DFT results

bare Mo(110), hexanethiol adsorbed, 1.12 nm² cell / r²SCAN+rVV10 / d_min(S_molecule–Mo_surface): 2.43 Å / net Bader charge of the adsorbed molecule: -0.29 e